First-principles data

Crystal; Functional; Energy relative to the initial configuration [eV]
Si: silicon with 1 B, 1 N and 2 H added, and 1 Si removed, structure 35b7e8; r²SCAN; -0.56
SiO2: α-quartz with 3 Ge and 1 O added, and 3 Si removed, in charge state −2, structure a5d63d; PBEsol; -0.92
HfO2 in the polar orthorhombic phase after addition of 1 O, 1 Zr and 1 H and removal of 1 Hf (q = −2, structure 570480); PBEsol; 0.20
configuration 216417 of the (1 O + 3 H)/GaN(10−10) system; r²SCAN; -0.17
In2O3: In2O3 with 1 N and 2 Sn added, and 2 In removed, in charge state +1, structure b78e42; PBEsol; -0.09
MoS2: monolayer MoS2 with 2 C and 1 O added, and 2 S removed, structure 4cab3f; r²SCAN; -2.07
Ru: the Ru(0001) surface with 1 O, 2 Ru and 1 H added, structure 6e605e; r²SCAN; 0.06
Ge: germanium with 1 B and 1 N added, and 3 Ge removed, in charge state −1, structure e9499f; r²SCAN; -0.85
Al2O3: α-Al2O3 with 1 C, 2 O and 2 H added, and 1 Al removed, in charge state −1, structure 59f22d; PBEsol; -2.19
MgO: MgO with 1 C and 2 O added, and 2 Mg removed, in charge state −2, structure 45e8af; r²SCAN; -3.45
GaAs: the GaAs(110) surface with 1 O, 1 S and 2 H added, structure b249b5; r²SCAN; -0.73
SiC: 4H-SiC with 3 Cl and 1 Si added, in charge state +2, structure d86e7b; r²SCAN; 0.36
ZrO2: monoclinic ZrO2 with 1 Cl, 1 Nb and 1 O added, and 1 Zr removed, structure 3079fc; PBEsol; 0.38
CdTe: CdTe with 1 As and 3 Se added, and 3 Te removed, in charge state +1, structure 5651e7; PBEsol; 0.46
BN: monolayer hexagonal BN with 3 C and 1 O added, and 3 B removed, structure 3619e6; r²SCAN; -3.01
TiN: the TiN(001) surface with 1 N and 4 O added, structure 26485f; PBEsol; -5.77
InP: InP with 2 N added, and 2 In and 1 P removed, structure 7103bf; PBEsol; -1.87